Simulation summary

tetragonal (P42/nmc) HfO2 with N on 3.12% of the anion sites and compensating vacancies on 1.56% of the O sites, clamped to the polar phase's (001) plane at -2% biaxial strain, in its own lowest orientation, Hf32O61N2 cell by r²SCAN+rVV10 (remark: not checked against measurements; the tetragonal cell is distorted, and is tetragonal only on average) → shortest pseudocubic lattice parameter 4.919 angstrom, median of the three pseudocubic lattice parameters 5.123 angstrom, pseudocubic long-axis length 5.187 angstrom
monoclinic ZrO2 (P21/c), N on O's site, on the O site with 3 Zr neighbours at a mean 2.09 Å, net spin 0 μB at charge +5 and 1 μB at charge +4 by HISS (remark: it has rearranged away from the named sites; an unsure charge correction; such values missed their lab check) → E_rel (q = +5, from the q = +4 geometry) 1.52 eV, Huang–Rhys factor for lattice relaxation after the charge-state change +4 → +5, evaluated in charge state +5 32, effective phonon energy ħΩ in charge state +5, along the +5/+4 configuration coordinate 44 meV, E_rel (q = +4, from the q = +5 geometry) 1.55 eV, Huang–Rhys factor for lattice relaxation after the charge-state change +5 → +4, evaluated in charge state +4 30, effective phonon energy ħΩ in charge state +4, along the +5/+4 configuration coordinate 47 meV
Si3N4 on the polar faces of Al0.25Ga0.75N, Ga atom (bonded to 3 N at 1.95 to 1.97 Å; 1.7 Å from the defect's centre; 0.6 Å into the Al0.25Ga0.75N from the interface at the metal face (0001) of Al0.25Ga0.75N) at an N vacancy (charge +1; 1.2 Å into the amorphous Si3N4 from the interface at the metal face (0001) of Al0.25Ga0.75N) in a stack by HSE06 ΔSCF (remark: atoms' shifts narrowly missed their lab check; one small model of the interface) → Ga 2p XPS peak shift towards higher binding energy from the mean peak position inside defect-free Al0.25Ga0.75N 0.52 eV
amorphous Ga-Zn-O with Ga:Zn = 1:2, nearest metal to an H on metal at an O vacancy holding one H (charge +1) by HSE06 ΔSCF on r²SCAN geometries (remark: not checked against measurements; a learned potential made the glass; some sites include a lasting rearrangement of the glass) → Ga 2p XPS BE shift variability between sites where the probed atom is Ga (1 SD, n = 16) 0.26 eV, Zn 2p XPS BE shift variability between sites where the probed atom is Zn (1 SD, n = 5) 0.22 eV
otherwise H-covered 3C-SiC(001)-2×1, reaction Cl* + H* → HCl(g) (recombinative desorption) at the two atoms of one dimer (Si-Cl and Si-H), 1.52 nm² cell by RPBE//r²SCAN+rVV10 (remark: r2SCAN+rVV10 missed its lab check on barriers; no saddle was found) → activation energy 3.16 eV
orthorhombic Si2CN4 (silicon carbodiimide nitride) (#41), tantalum substituting for carbon (TaC) by DD-RSH-CAM → minimum Ta–N interatomic distance in charge state +2 1.75 angstrom, Ta displacement from the ideal lattice site, charge state +2 1.97 angstrom, minimum Ta–N interatomic distance in charge state +1 1.77 angstrom, Ta displacement from the ideal lattice site, charge state +1 1.20 angstrom, minimum Ta–N interatomic distance in charge state -1 1.83 angstrom, Ta displacement from the ideal lattice site, charge state -1 1.21 angstrom
amorphous In-Zn-O with In:Zn = 5:1, O atom (bonded to 3 In and 1 Zn; 3.86 Å from the defect) at an O vacancy (charge +2; the missing O was bonded to 4 In; nearest metals In at 2.3 Å, In at 2.7 Å, In at 2.7 Å, In at 2.8 Å and In at 3.4 Å) by r2SCAN (remark: such values missed their lab check; a learned potential made the glass) → C_Q(¹⁷O) 2.53 MHz, η (EFG) 0.41
hexagonal lanthanum oxide, silicon–oxygen defect pair (Si(La)–O(i)), charge -1, on the O site with 4 La at 2.37 to 2.45 Å, atom: Si with 4 O at 1.63 to 1.68 Å, part of the defect by PBEsol ΔSCF on r²SCAN geometries (remark: such values missed their lab check; the frozen core may make Si's shifts 10 to 20% too large) → Si 2p core-level binding energy shift relative to substitutional Si on the La site in charge state +1 -0.51 eV
reaction Mo((CH3)3CN)2* → Mo((CH3)3CN)* + (CH3)3CN* on Mo/Si-terminated tetragonal MoSi2(110) by harmonic transition-state theory on RPBE//rev-vdW-DF2 → log10 kf(200 °C) in s⁻¹ -3.9, log10 kf(300 °C) in s⁻¹ -0.9, log10 kf(400 °C) in s⁻¹ 1.1, log10 of the backward rate constant in site⁻¹ s⁻¹ at 300 °C and unit coverages 3.8
o-hafnium oxide (#29), oxygen–oxygen defect pair (O(i)–O(i)), charge +2, at a 3-fold site of O, C1 symmetry by RPBE at r²SCAN's lattice → bond length O-O (the 3rd shortest at the defect) 1.500 Å, bond length O–O, 2nd shortest at the defect 1.477 angstrom, shortest O–O bond length at the defect 1.470 angstrom
cubic ZrN (zirconium nitride) (#225), P trapped at a vacancy of N, P next to 6 Zr, including the vacancy's formation, P taken from PH3 with release of H2, removed N referred to the pure element by PBEsol on rescaled r²SCAN geometries (remark: not checked against measurements) → solution energy E_sol excluding zero-point energy 3.38 eV, solution energy E_sol with r²SCAN ZPE 3.23 eV
EtCOOH adsorbed on Si(111), with one H on each top Si atom, coverage 0.87 per nm², intact by rev-vdW-DF2//r²SCAN+rVV10 (remark: not checked against measurements) → adsorption energy, negative when adsorption is favourable -0.26 eV
reaction Ni(CH3CH(CH2)CH3)(tmeda)Cl* → Ni(tmeda)Cl* + CH3CH(CH2)CH3* on Al-terminated NiAl(100), tmeda: tetramethylethylenediamine by harmonic transition-state theory on optB88-vdW//rev-vdW-DF2 (remark: the same calculation in rev-vdW-DF2 missed its lab check on barriers; no saddle, as the path falls straight to the products; further bonds break past the saddle) → log10 kf(200 °C) in s⁻¹ 9.8, log10 kf(300 °C) in s⁻¹ 10.3, log10 kf(400 °C) in s⁻¹ 10.6, log10 of the backward rate constant in site⁻¹ s⁻¹ at 300 °C and unit coverages -17.7
amorphous mixed oxide of indium, gallium and zinc in the atomic proportions 4:1:1, O atom (bonded to 1 In, 1 Ga and 2 Zn; 3.61 Å from the defect) at an O vacancy holding one H (charge -1; as H on metal; the missing O was bonded to 2 In, 1 Ga and 1 Zn; nearest metals In at 1.7 Å, Ga at 1.8 Å, Zn at 2.3 Å, In at 2.5 Å and Zn at 3.8 Å) by r2SCAN (remark: such values missed their lab check; a learned potential made the glass; metals trap two of the electrons, and in HSE06 such forms are almost never as stable as charge +1) → C_Q(¹⁷O) -3.06 MHz, η (EFG) 0.70
surface reaction Rh(CH2CHCH2)(CO)2_ads → Rh(CH2CHCH)(CO)2_ads + H_ads on Rh(211) with 1.9 × 10¹⁴ cm⁻² of preadsorbed CH2CHCH2, 1.07 nm² cell by rev-vdW-DF2 (remark: this method missed its lab check on clean surfaces' barriers) → Ea,app (from the gas-phase reactant) -3.24 eV, change in transition-state energy from the clean surface, with both energies relative to the gas 0.68 eV
reaction MoCp2Cl2* → Mo(cyclo[CCHCHCHCH])CpCl2* + H* on Mo(110) precovered with 5.7 CH3 per nm², 1.75 nm² cell by RPBE//rev-vdW-DF2 → change in transition-state energy from the clean surface, with both energies relative to the gas 2.07 eV
6-layer stack of BN in Ab Bc Ca Ab Ca Ab stacking, sites lettered from the bottom, anions in capitals by rev-vdW-DF2 (remark: not checked against measurements) → lattice constant set equal to that of the freestanding monolayer 2.509 angstrom, electrostatic potential jump from the vacuum below to the vacuum above 416.7 mV, OOP 2D polarization (positive when pointing up) 3.69 pC/m
hexagonal WC (tungsten carbide) (#187), interstitial palladium (Pd(i)) diffusion by r2SCAN → QTAIM charge of Pd in the ground-state configuration -0.59 e, local magnetic moment on Pd in the most stable configuration 0 Bohr magnetons, relaxation volume in the lowest-energy state 21.7 Å³, d_min(Pd-C) in the lowest-energy configuration 1.93 angstrom, d_min(Pd-W) in the lowest-energy configuration 2.40 angstrom
hydroxylated alpha-Al2O3 (0001) carrying 15.3 × 10¹⁴ bridging OH/cm², band of the Al-O stretch of OH bonded to two Al (one mode per cell) at the reacting site after the step O-H* + SiMe3Cl → O-SiMe3* + HCl, 1.4 nm² cell by rev-vdW-DF2 (remark: such values missed their lab check in r2SCAN+rVV10; the product may have lower forms; less sure, as it couples to atoms that were held) → band position (harmonic approximation) 649 cm⁻¹
HfF4(100) surface, reaction Hf(OiPr)* + F* + iPrOH(g) → Hf(OiPr)2* + HF(g) at a top Hf atom (originally bonded to 6 F), 1.52 nm² cell by ωB97M-V//r²SCAN+rVV10 (remark: not checked against measurements; a state may be metastable) → reaction energy of the ligand's uptake 0.06 eV
a 6-atom Ni cluster on bare wurtzite ZnO(10-10), unreacted with the surface by rev-vdW-DF2 (remark: the same calculation in r2SCAN+rVV10 missed its lab check) → heaped or upright minus flat-lying energy difference -0.12 eV
YAG (YAG), gold interstitial (Au(i)) by r²SCAN with HSE06 band edges (remark: a lower state may be missing; a further charge may be stable) → lower end of the stable charge-state range -1 e
the aqueous conversion of [Co(C7H3NO4)(H2O)3] (octahedral, quartet, ligand bound by 2 carboxyl O and 1 ring N) to [Co(C7H3NO4)(H2O)4] (octahedral, quartet, ligand bound by 1 carboxyl O and 1 ring N), balanced by liquid water; ligand, in any protonation state: dipicolinate by ωB97M-V/SMD//B3LYP-D4 with 12 explicit outer waters and a learned potential's vibrations (remark: not checked against measurements; unsure by about 10 kJ/mol) → standard free energy change ΔG° at 25 °C 10.0 kJ mol⁻¹
cubic AlSc (#221), nickel diffusing by the vacancy mechanism, on Al's site, paired with a vacancy of Al by RPBE on r²SCAN geometries (remark: not checked against measurements) → solute–vacancy binding enthalpy at 0 K (positive when the pair is bound) 0.14 eV
reaction Ta((CH3)3CN)(N(CH3)2)2* → Ta((CH3)3CN)(N(CH3)2)* + N(CH3)2* on N-terminated ε-TaN(10-11) by r²SCAN+rVV10//rev-vdW-DF2 (remark: this method puts whole depositions too far uphill) → reaction energy for separately adsorbed reactants and products 0.00 eV
bare β-Si3N4(0001), surface Si atom (bonded to 3 N, and to N of the adsorbate; 0.2 Å below the adsorbate-free surface's top heavy atom; one of 2 alike) beside intact adsorbed Ta(NtBu)(NEt2)3, coverage 0.67 per nm² by r²SCAN on r²SCAN+rVV10 geometries (remark: the surface is metastable, as it has a lower form) → ground-state q_Bader(Si) 3.03 e, QTAIM charge of Si in the presence of the core hole, including the hole's charge 2.88 e
tetragonal WSi2 (tungsten disilicide) (#139), tungsten vacancy (VW) by PBEsol + transition-state theory with r²SCAN vibrations (remark: the same calculation in r2SCAN missed its lab check on diffusion in compounds) → log10 of the defect diffusivity in the basal plane in cm²/s at 300 °C -51.7
amorphous mixed oxide of indium, gallium and zinc in the atomic proportions 10:1:1, In atom (bonded to 6 O at 2.11 to 2.33 Å), defect-free, quenched sample 7 by HSE06 on r²SCAN geometries (remark: such values missed their lab check, which had only other elements; a learned potential made the glass) → indium-115 quadrupolar coupling C_Q 60 MHz
SiF3N(CH3)2 adsorbed on Si-terminated ZrSi2(021) (axes c < a < b) by r²SCAN+rVV10//rev-vdW-DF2 (remark: the same calculation in rev-vdW-DF2 missed its lab check on binding energies) → adsorption Gibbs free energy ΔG_ads(T, p) at T = 200 °C and p = 10 Pa, harmonic approximation 0.73 eV, adsorption Gibbs free energy ΔG_ads(T, p) at T = 300 °C and p = 10 Pa, harmonic approximation 0.98 eV, adsorption Gibbs free energy ΔG_ads(T, p) at T = 400 °C and p = 10 Pa, harmonic approximation 1.22 eV
missing O atom near the interface of an Al2O3 film on In0.5Ga0.5As(110), 4.2 Å into the amorphous Al2O3 from interface 2, the lower (110) face of In0.5Ga0.5As against Al2O3, at a site bonded to 3 Al, Fermi level at the VBM of In0.5Ga0.5As, against O2 molecules by HSE06 (remark: one site in one model; includes a wider rearrangement of the stack; a lower structure may be missing; not checked against measurements) → formation energy (q = +2) 5.17 eV
outward nitrogen transport at the (10-11)-oriented ruthenium surface, the most weakly bound atom of an adsorbed layer of 10.6 N atoms/nm² (7 per cell), with the others left on the surface, from its most stable site 2.15 to 4.3 Å deep to that up to 2.15 Å deep by rev-vdW-DF2 + harmonic transition-state theory (remark: not checked against measurements) → log10 k (k in s⁻¹) at 200 °C 4.9, log10 k (k in s⁻¹) at 300 °C 6.3, log10 k (k in s⁻¹) at 400 °C 7.3
AlN:Zn,Hf (16.7 and 16.7 cat%, respectively), layered hexagonal structure with the layers fixed flat, clamped to the wurtzite phase's (0001) plane at -2% biaxial strain, one quasi-random Al32Zn8Hf8N48 cell by r²SCAN+rVV10 → Al effective coordination number 3.3, d_mean(Al), bond length 1.798 angstrom, Zn effective coordination number 3.1, d_mean(Zn), bond length 1.893 angstrom, Hf effective coordination number 4.0, d_mean(Hf), bond length 2.005 angstrom